| Crystal | Symmetry | Functional | Result |
|---|---|---|---|
| C9H15NOS | P-1 | r2SCAN+rVV10 | mean Bader charge (C) 0.10 e; mean Bader charge (H) 0.07 e; mean Bader charge (O) -1.19 e; mean Bader charge (N) -1.09 e; mean Bader charge (S) 0.23 e |
| O3 Po1 Sr1 | P2_1/c | DFT (r2SCAN) | mean Bader charge (Sr) 1.64 e; mean Bader charge (Po) 2.21 e; mean Bader charge (O) -1.28 e |
| Ga3 Nb12 Si1 | Pmmm | DFT (r2SCAN) | mean Bader charge (Nb) 0.33 e; mean Bader charge (Ga) -0.90 e; mean Bader charge (Si) -1.20 e |
| P2 Pu1 Rb1 S7 | P2_1/c | DFT (r2SCAN) | mean Bader charge (Rb) 0.86 e; mean Bader charge (Pu) 1.89 e; mean Bader charge (P) 1.64 e; mean Bader charge (S) -0.86 e |
| defect spinel Zn2Ti3O8 | - | DFT (r2SCAN) | mean Bader charge (Zn) 1.38 e; mean Bader charge (Ti) 2.34 e; mean Bader charge (O) -1.22 e |
| Al1 Zn2 Zr3 | Cmmm | DFT (r2SCAN) | mean Bader charge (Zr) 0.99 e; mean Bader charge (Zn) -0.99 e; mean Bader charge (Al) -0.99 e |
| Ca2 Si5 Sr2 Zn3 | P-6m2 | DFT (r2SCAN) | mean Bader charge (Sr) 1.36 e; mean Bader charge (Ca) 1.42 e; mean Bader charge (Zn) -0.26 e; mean Bader charge (Si) -0.96 e |
| Co1 Gd1 In5 | P4/mmm | DFT (r2SCAN) | mean Bader charge (Gd) 1.30 e; mean Bader charge (Co) -0.48 e; mean Bader charge (In) -0.16 e |
| Ir1 N2 Sr2 | I4/mmm | DFT (r2SCAN) | mean Bader charge (Sr) 1.47 e; mean Bader charge (Ir) 0.01 e; mean Bader charge (N) -1.47 e |
| Cl6 Cs2 Hg1 Sn1 | Fm-3m | r2SCAN+rVV10 | mean Bader charge (Cs) 0.89 e; mean Bader charge (Hg) 0.90 e; mean Bader charge (Sn) 1.39 e; mean Bader charge (Cl) -0.68 e |
| Ca2 Mg4 Zn1 | R-3m | DFT (r2SCAN) | mean Bader charge (Ca) 1.22 e; mean Bader charge (Mg) -0.15 e; mean Bader charge (Zn) -1.86 e |
| Ra2CmMoO6 | I4/mmm | r2SCAN+U | mean Bader charge (Ra) 1.62 e; mean Bader charge (Cm) 2.06 e; mean Bader charge (Mo) 2.64 e; mean Bader charge (O) -1.32 e |
| C3 Cl7 Mo1 O1 S2 | Pc | r2SCAN+U+rVV10 | mean Bader charge (Mo) 2.24 e; mean Bader charge (C) 0.05 e; mean Bader charge (O) -0.74 e; mean Bader charge (S) 0.42 e; mean Bader charge (Cl) -0.36 e |
| C26H18F8N4O8 | P-1 | r2SCAN+rVV10 | mean Bader charge (C) 0.65 e; mean Bader charge (H) 0.22 e; mean Bader charge (O) -1.24 e; mean Bader charge (N) -1.35 e; mean Bader charge (F) -0.68 e |
| Ge5 Se4 Te1 | C2/m | DFT (r2SCAN) | mean Bader charge (Ge) 0.66 e; mean Bader charge (Te) -0.44 e; mean Bader charge (Se) -0.71 e |
| Rh1 S2 Zr6 | Pnnm | DFT (r2SCAN) | mean Bader charge (Zr) 0.93 e; mean Bader charge (Rh) -2.34 e; mean Bader charge (S) -1.63 e |
| Ca3Rh2Cu | P4/mmm | DFT (r2SCAN) | mean Bader charge (Ca) 1.27 e; mean Bader charge (Rh) -1.41 e; mean Bader charge (Cu) -0.98 e |
| ScZn | Pnma | DFT (r2SCAN) | mean Bader charge (Sc) 1.39 e; mean Bader charge (Zn) -1.39 e |
| In1 La1 Mg1 | Imma | DFT (r2SCAN) | mean Bader charge (La) 1.07 e; mean Bader charge (In) -1.85 e |
| Ni2 Zr1 | Cmcm | DFT (r2SCAN) | mean Bader charge (Zr) 1.55 e; mean Bader charge (Ni) -0.78 e |
| Al7 Ca2 Pd1 | P-4m2 | DFT (r2SCAN) | mean Bader charge (Ca) 1.37 e; mean Bader charge (Pd) -1.94 e; mean Bader charge (Al) -0.11 e |
| K3 Pu2 S6 Ti1 | C2/m | DFT (r2SCAN) | mean Bader charge (K) 0.80 e; mean Bader charge (Pu) 1.81 e; mean Bader charge (Ti) 1.74 e; mean Bader charge (S) -1.30 e |
| Ba1 Ca1 Ge3 | Cmcm | DFT (r2SCAN) | mean Bader charge (Ba) 1.26 e; mean Bader charge (Ca) 1.37 e; mean Bader charge (Ge) -0.88 e |
| Ba2HoCu3O6 | P4/mmm | r2SCAN+U | mean Bader charge (Ba) 1.53 e; mean Bader charge (Ho) 2.20 e; mean Bader charge (Cu) 0.86 e; mean Bader charge (O) -1.31 e |